Cr3TeO8 (Immm) | r2SCAN+U | ΔEf: -1.95 eV atom⁻¹
TaRe (Pm3̄m), spin polarization neglected | r²SCAN | ΔEf: -0.51 eV atom⁻¹
Ag₃NbSe₄ (P4̄3m) | r2SCAN+rVV10 | volumetric mass density: 5.29 g/cc | decomposition energy ΔEd (compound minus competing phases): 23 meV per atom | energy of cohesion: 3.82 eV atom⁻¹
AgScTh2Se6 (P21/c) | r2SCAN+D4 | volumetric mass density: 7.32 g/cc | decomposition energy ΔEd (compound minus competing phases): 16 meV per atom
RbFeSiO₄ (P6₃) | r2SCAN+U | magnetization M: 0.00 μB/atom
V₃O₅(OH) (Cm) | r2SCAN+U+rVV10 | energy of the lowest non-ferromagnetic order relative to the ferromagnetic state: 4 meV per magnetic atom
La₂Tc₃O₉ (P3̄m1) | r²SCAN | ΔEf: -2.41 eV atom⁻¹
TbRh₃B₂ (P6/mmm) | PBE | volume: 13.3 Å3/atom